According to HSE06, Cu substituting for Zn (site 1 of 3) in CdZnTe2 (P1) (1 in 6) (remark: doubtful: it includes the strain energy of another functional's geometry) has a substitution energy E$_{sub}$ of 1.50 eV.
At the SevenNet-l3i5 (machine-learned potential) level, B$_{4}$CoNi$_{3}$ (Cm) shows a v$_{t}$ (polycrystal) of 3.380 km/s and a Debye temperature from elastic constants of 567.1 K.
At the LDA level, AlInScY(110) (F$\bar{4}$3m) (12.5 Å thick layer) (remark: doubtful: it includes the strain energy of another functional's geometry) shows a specific surface energy of 1.25 J m⁻².
According to r²SCAN, phosphorus at the silver position in chalcopyrite AgAlTe$_{2}$ (1 of 8 replaced) has a substitution energy E$_{sub}$ of 2.49 eV.
According to PBEsol, SrPd2Au4 (I4/mmm) has a DOS near E$_{F}$ (about ±0.4 eV) of 0.372 states/eV per atom.
At the r²SCAN level, a neutral calcium-on-scandium antisite defect (site 1 of 2) in CaSc$_{4}$Se$_{5}$ (C2/m) (calculated in a cell of 30 atoms) shows a DOS near E$_{F}$ (about ±0.4 eV) of 0.447 states/eV per atom.
At the MACE-MPA-0 (machine-learned potential) level, AlCoMn (P4/nmm) shows an isotropic shear modulus μ (Hill approximation) of 97.40 GPa, an E$_{VRH}$ of 244.5 GPa, a second-order elastic constant C$_{11}$ of 254.4 GPa, a second-order elastic constant C$_{12}$ of 100.9 GPa, a second-order elastic constant C$_{13}$ of 140.2 GPa and a second-order elastic constant C$_{33}$ of 227.8 GPa.
At the r2SCANh level, AgO$_{21}$Ti$_{7}$Zn$_{6}$ (P1) (near configuration) shows a computed maximum bandgap in the neighbourhood of the Fermi energy of 2.489 eV and a computed highest occupied to lowest unoccupied eigenvalue gap of 1.051 eV.